Computed values

With r2SCAN+rVV10, we obtain for the reaction WF5* + H2 → WHF4* + HF on amorphous HfO2 with 6.7 OH per nm², carrying the product of O-H* + WF6 → O-WF5* + HF (1.19 nm² cell) (remark: one patch of a glass that a learned potential made; the precursor's own reaction is doubtful) an interatomic distance across the newly formed W–H bond in the relaxed product of 1.69 Å.
Calculations on RuO4 adsorbed on α-cristobalite SiO2(101) with a surface OCH3 density of 4.9 nm⁻² (cell footprint 1.63 nm²) with transition-state theory on optB88-vdW//r2SCAN+rVV10 (remark: not checked against measurements) yield an Arrhenius E_des for intact molecular desorption at 250 °C of 0.42 eV, a base-10 logarithm of the rate constant for desorption of the intact molecule in s⁻¹ at 150 °C of 10.4, a base-10 logarithm of the rate constant for desorption of the intact molecule in s⁻¹ at 250 °C of 11.4, a base-10 logarithm of the rate constant for desorption of the intact molecule in s⁻¹ at 350 °C of 12.0 and a base-10 logarithm of the rate constant for desorption of the intact molecule in s⁻¹ at 450 °C of 12.5.
With transition-state theory on optB88-vdW//r2SCAN+rVV10, we obtain for H2 adsorbed on a full inhibitor layer of methanethiol (bound by MeSH → CH3S* + ½ H2; 6.2 per nm²) on clean TiN(100) surface (1.78 nm² supercell, gas pressure 10 Pa) (remark: r2SCAN+rVV10 missed its lab check on layers' densities and losses) a lg θ_eq for molecular adsorption at 250 °C, with no reactions considered of -10.2.
Calculations on Co(CO)3(NO) adsorbed on a full inhibitor layer of (dimethylamino)trimethylsilane (bound by SiMe3(NMe2) → SiC5H14N* + ½ H2; 1.9 per nm²), less one molecule per cell, on bare ruthenium(0001) (1.57 nm² supercell, gas pressure 10 Pa) with transition-state theory on rev-vdW-DF2//r2SCAN+rVV10 (remark: not checked against measurements; with estimated vibrations) yield a lg θ_eq for molecular adsorption at 250 °C, with no reactions considered of 0.0.